DFT results

crystal  case  method  remark  result
amorphous GaZnO_x (Ga/Zn = 5/1)  O atom (of a hydroxyl; neighbours Ga at 1.92 Å (which has 5 O), Ga at 1.95 Å (4 O); H at 0.989 Å; 0.99 Å from the defect) at interstitial H (charge +1; as a hydroxyl; nearest metals Ga at 2.4 Å, Ga at 2.4 Å, Ga at 2.4 Å, Ga at 2.5 Å and Ga at 2.9 Å)  r²SCAN  such values missed their lab check; a learned potential made the glass  C_Q (e²qQ/h) of ¹⁷O 5.59 MHz; asymmetry parameter of the nuclear quadrupole interaction 0.70
InP  rhodium at the indium position, most stable geometry for each charge state  HSE06  the spin is unsure  ε(+1/0) − E_VBM at ΔV/V = -1.5% (hydrostatic) 0.479 eV; ε(+1/0) − E_VBM at ΔV/V = +1.5% (hydrostatic) 0.486 eV; defect level (+1/0) above E_v with -2% biaxial strain in the (001) plane, in the energetically preferred orientation 0.448 eV; defect level (+1/0) above E_v with +2% biaxial strain in the (001) plane, in the energetically preferred orientation 0.300 eV; thermodynamic transition level (+1/0) relative to the valence band maximum, uniaxial stress along [110] giving -1% strain, energetically preferred orientation 0.406 eV; thermodynamic transition level (+1/0) relative to the valence band maximum, uniaxial stress along [110] giving +1% strain, energetically preferred orientation 0.465 eV